Calculated properties

[r2SCAN+rVV10] Au cluster (n = 2) deposited on α-cristobalite SiO₂(101) with 4.9 Q³ (single) silanols per nm², lowest-energy 3D or upright configuration: shortest Au-Au distance within the cluster = 2.47 Å, shortest distance to a surface O atom = 2.16 Å, net Bader charge on the cluster = -0.02 e, net Hirshfeld spin moment on the cluster = 0.0 μB, adhesion energy against the free cluster frozen in this shape (positive if bound) = 1.37 eV
[r2SCAN] As occupying an interfacial Si site in the coincidence-matched Si-terminated CoSi₂(111)/Ti(0001) heterostructure, 1 solute per 0.86 nm², 7:12 surface unit cell match, twist angle 10.9°, Ti strain -2.2% and -2.2% (remark: not checked against measurements; an idealized interface, with no sites tried inside the Ti; the partner has distorted; the fracture surfaces are metastable; the host has moments that may be an artifact; the interface was relaxed in a higher electronic state; the conductor would break within itself first): free-surface segregation energy from a substitutional site in bulk CoSi2 (negative if bound) (solute on the CoSi2 fracture surface) = -1.47 eV
[r2SCAN+rVV10] bare (110) face of tungsten, reaction TaCl5 → TaCl4* + Cl* at a full inhibitor layer of butanethiol (bound by BuSH → C4H9* + S* + ½ H2; 2.7 per nm²), supercell area of 1.48 nm² (remark: the inhibitors move aside, over an unknown barrier): reacting Ta-Cl distance at the transition state = 3.20 Å, reacting Ta-W distance at the transition state = 3.13 Å, reacting Cl-W distance at the transition state = 2.39 Å
[HSE06-D3(BJ)//r2SCAN+rVV10] a-Si₃N₄ with 4.3 NH₂/nm² and 4.3 NH/nm², Mo(CO)6 adsorbed on a full inhibitor layer of benzenethiol (bound by PhSH + NH2* → C6H5S* + NH3; 3.4 per nm²), supercell area of 1.16 nm² (remark: not checked against measurements; one patch of a glass that a learned potential made; the slab has a lower form): molecular adsorption energy (negative if bound) = -0.50 eV
[HSE06] hexagonal boron nitride, Tiᵢ center (remark: a lower state may be missing; less sure for a partly filled d or f shell; the host's gap may be too narrow; this method missed its lab check): transition level above valence band (+2/+1) = 1.62 eV, transition level below conduction band (+2/+1) = 3.90 eV, transition level above valence band (+1/0) = 3.95 eV, transition level below conduction band (+1/0) = 1.56 eV, transition level above valence band (0/-1) = 4.80 eV, transition level below conduction band (0/-1) = 0.71 eV
[B3LYP-D4/C-PCM] the aqueous cleavage of the Hf-O bond of HfF3-OSi(OH)3 (a cluster model of a silicate of Hf) by HF, 3 further explicit waters, etchant at 1 mol/L, a path on which the metal first binds the new group (remark: this method missed its lab check; the metal has fewer neighbors than in many solids, so may react far more easily than its film; the metal may hold too few waters; ωB97M-V's barriers on metals are below measured ones; forms with a further bridge, which can be much lower, were left out): Gibbs energy rise at 25 °C (between the two points that set ωB97M-V's barrier) = 43.1 kJ/mol
[ωB97M-V/SMD//B3LYP-D4] oxidation of SiH₂(OH)-Si(SiH₃)(GeH₃)₂ (a cluster analogue of SiGe) at its Si-Si linkage by H₂O₂ in aqueous media, 1 M etchant, +3 explicit H2O, multi-step oxidation (remark: this method missed its lab check; in ωB97M-V/SMD it lies below a neighboring minimum, so is no barrier from that side): Gibbs energy of the first transition state relative to the separated reactants (Si-O forms and 2 H transfers, 25 °C) = 76.0 kJ/mol, Gibbs energy of the second transition state relative to the separated reactants (2 H transfers, 25 °C) = 74.0 kJ/mol
[r2SCAN+rVV10] Re(0001) bearing 8.6 terrace F per nm², etch step *ReO3 + *F → ReO3F(g) (the Re is an adatom, and takes F from the terrace), cell area 1.05 nm² (remark: not checked against measurements; other bonds change too): reaction energy (to the separated products) = 3.05 eV, reaction energy (to the adsorbed products, before desorption) = 0.03 eV, desorption energy of the gaseous product = 3.02 eV, desorption energy of the gaseous product (from its lowest adsorbed form found) = 2.54 eV
[ωB97X-D3(BJ)] gas-phase insertion TS for SiCl₄ + SiCl₂ → Si₂Cl₆, S = 0 pathway: magnitude of the imaginary frequency = 173 cm-1, total Hirshfeld charge on the first reactant's atoms = -0.04 e
[optB86b-vdW on r2SCAN geometries] RuAl (ruthenium aluminide) (Pm-3m), Fe_Ru center, chemical-potential range limited by precipitation of the pure elements or by vacancies forming spontaneously, without other compounds as competing phases (remark: not checked against measurements): solution energy (Ru-rich, Fe from bulk Fe) = 0.58 eV, solution energy (Al-rich, Fe from bulk Fe) = -0.67 eV
[LC-ωPBE-D3(BJ)/SMD//B3LYP-D4] wet-etch step in which aqueous NH₂OH, reacting through its O, breaks the Si-O bond of Si(OSiH₃)₃-OH (cluster model for SiO₂), extra explicit waters: 3, etchant: 1 M, mechanism: associative (remark: this method missed its lab check; the change with temperature is unreliable): log10 of the Eyring rate per bond in s⁻¹ (80 °C, 1 mol/L of etchant) = -1.1
[r2SCAN] GaN (gallium(III) nitride), Oᵢ center, q = +1, 1 unpaired spin: on-site force constant of O (softest direction) = 2.8 eV/Å², on-site force constant of O (intermediate direction) = 17.0 eV/Å², on-site force constant of O (stiffest direction) = 41.8 eV/Å²
[RPBE-D3//r2SCAN+rVV10] SiMe3(NEt2) adsorbed on hydroxylated α-Al2O3(0001), with 15.3 bridging OH per nm², molecular adsorption, coverage 0.73 nm⁻² (remark: not checked against measurements): adsorption energy (negative if bound) = -0.88 eV
[one-shot HSE06 on r2SCAN+rVV10 orbitals and geometries] substrate-free Hf₀.₅Zr₀.₅O₂ film with a thickness of 6 cation layers, cut parallel to the (010) plane of the polar Pca21 crystal, Ps along c, interleaved Hf and Zr atomic layers, double-sided NH₃ adsorption, 2 per side per 27 Å² cell (remark: not checked against measurements; sensitive to the arrangement of H; the k-mesh can miss a band edge): electron affinity (from the bulk band edge, mean of both faces) = -0.53 eV
[PBEsol] tungsten cluster containing 6 atoms, supported on titanium(0001), lowest-energy structure found, unreacted with the surface (remark: the same calculation in r2SCAN+rVV10 missed its lab check; includes a change of the slab's own moment; rests on an intact structure that is metastable against reacting with the surface; the program warned about an electronic state; the slab's magnetism may be an artefact): binding energy per atom against isolated adatoms (positive if bound) = 0.99 eV, energy to detach one atom as an isolated adatom = 1.24 eV
[DLPNO-CCSD(T)/CBS//B3LYP-D4 plus ωB97M-V/SMD solvation] Si–H bond cleavage by water, assisted by aqueous NH₃, in SiH(SiH₃)₂-H (a cluster model of Si), extra explicit waters: 3, etchant: 1 M, mechanism: associative (remark: this method missed its lab check; the change with temperature is unreliable): log10 of the Eyring rate per bond in s⁻¹ (80 °C, 1 mol/L of etchant) = -4.3
[scalar-relativistic r2SCAN] an isolated pair of neutral Br atoms, lowest electronic state found, the interaction energy over the bare nuclei's repulsion (remark: not checked against measurements): screening function (1.3 Å apart) = 0.00320, screening function (1.4 Å apart) = 0.00217, screening function (1.5 Å apart) = 0.00142, screening function (1.6 Å apart) = 0.000863, screening function (1.8 Å apart) = 0.000183, screening function (2 Å apart) = -0.000144
[r2SCAN-D4//PBE0-D3(BJ)] gas-phase reaction P(iBu)3 → PH(iBu)2 + Me2C=CH2 (remark: not checked against measurements): activation enthalpy at 298 K (one step) = 280.3 kJ/mol
[harmonic transition-state theory on RPBE//rev-vdW-DF2] the reaction IrH(PF3)4* → Ir(PF3)4* + H* on Si-terminated IrSi(011) (axes b < a < c) (remark: the barrier may be too low, as DFT didn't follow the whole path): log10 of the backward rate constant in s⁻¹ (300 °C, per site at unit coverages) = 10.4, log10 of the reaction probability per collision from the gas (300 °C) = -17.2
[r2SCAN] amorphous ternary oxide containing indium and gallium in a mole ratio of 2 to 1, O atom (neighbours Ga at 1.86 Å (which has 3 O), In at 2.09 Å (6 O), In at 2.29 Å (5 O), In at 2.37 Å (6 O); 2.78 Å from the defect) at an O vacancy (charge +1; the missing O was bonded to 1 In and 2 Ga; nearest metals Ga at 1.8 Å, Ga at 2.1 Å, In at 2.3 Å, In at 3.1 Å and In at 3.5 Å) (remark: not checked against measurements; a learned potential made the glass; it may ionize in a larger cell; this form is never the stable one in HSE06): isotropic ¹⁷O hyperfine coupling = -48.2 MHz, principal ¹⁷O hyperfine value (smallest in size) = -36.9 MHz, principal ¹⁷O hyperfine value (middle in size) = -37.2 MHz, principal ¹⁷O hyperfine value (largest in size) = -70.4 MHz
[r2SCAN+rVV10//rev-vdW-DF2] the reaction CH3C(CH)CH2* → CH3C(CH)CH* + H* on Mo(321) (remark: not checked against measurements): reaction energy (each species adsorbed separately) = -0.79 eV
[r2SCAN+rVV10] bare AlN(10-10), Br atom (bonded to H, and to Al of the surface) of intact adsorbed HBr, coverage 1.08 per nm² (remark: at best metastable, as a reacted form is lower): bond length Br-H = 1.44 Å, bond length Br-Al (to the surface) = 2.62 Å, height above the adsorbate-free surface's top heavy atom = 2.2 Å
[HSE06 on r2SCAN geometries] added Co atom in a-HfSiO₄, midgap Fermi level (remark: not checked against measurements; a learned potential made the glass): most stable charge state = 2 e
[rev-vdW-DF2//r2SCAN+rVV10] H₂O₂ on an initially clean (100) surface of Si₀.₅Ge₀.₅ with tilted (buckled) dimers in a p(2×2) arrangement, molecular adsorption, coverage 0.82 nm⁻² (remark: the same calculation in r2SCAN+rVV10 missed its lab check; one random arrangement of the alloy; at best metastable, as a reacted form is lower in r2SCAN+rVV10): adsorption energy (negative if bound) = -0.81 eV
[ωB97M-V//ωB97X-D3(BJ)] the gas-phase dissociation CuO⁺ → Cu⁺ + O (remark: not checked against measurements): dissociation energy at 0 K = 1.26 eV
[r2SCAN-D4//PBE0-D3(BJ)] gas-phase reaction SiCl3(NHMe) → SiCl3 + NHMe (remark: not checked against measurements): bond dissociation enthalpy at 298 K = 397.5 kJ/mol
[PBEsol ΔSCF on HSE06 geometries] SiO2 on Si0.75Ge0.25(110) strained to Si, Si atom (bonded to 1 H at 1.48 Å, 2 Si at 2.34 Å and 1 Ge at 2.35 Å; 0.9 Å into the Si0.75Ge0.25 from the interface) in a stack (remark: atoms' shifts narrowly missed their lab check; one small model of the interface; the frozen core made Si's shifts 12% too large in test molecules): core-level Si 2p binding-energy shift (relative to the mean line inside the Si0.75Ge0.25) = -0.25 eV, initial-state part of the Si 2p shift (relative to the mean line inside the Si0.75Ge0.25) = -0.56 eV, final-state (screening) part of the Si 2p shift (relative to the mean line inside the Si0.75Ge0.25) = 0.31 eV
[PBEsol] Σ7 (111) twist grain boundary in fcc Au (remark: the same calculation in r2SCAN missed its lab check; sensitive to the k-points): grain boundary energy = 0.213 J/m²
[r2SCAN-D4//PBE0-D3(BJ)] gas-phase reaction MnH(CO)5 → Mn(CO)5 + H (remark: not checked against measurements): bond dissociation enthalpy at 298 K = 271.5 kJ/mol
[r2SCAN+rVV10] clean ZnO(10-10) (wurtzite), reaction Hf(NEtMe)4 → Hf(NEtMe)3* + NEtMe* (dissociative adsorption), surface supercell of 1.34 nm²: zero-point correction to the adsorption energy before reaction = 0.01 eV
[RPBE//rev-vdW-DF2] the reaction Ni(cyclo[C(CHCH3)CHCHCHCH])(EtCp)* → Ni(EtCp)* + cyclo[C(CHCH3)CHCHCHCH]* on Si-terminated NiSi2(111): activation barrier from the adsorbed reactant = 0.20 eV
[r2SCAN+rVV10] polar orthorhombic (Pca21) ZrO₂ with Si on 6.25% of the cation sites, (111) film, 0% epitaxial strain, one Zr₃₀Si₂O₆₄ SQS supercell: effective coordination number of Si = 4.8, mean bond length of Si = 1.734 Å, effective coordination number of Zr = 6.4, mean bond length of Zr = 2.131 Å, effective coordination number of O = 3.0, mean bond length of O = 2.083 Å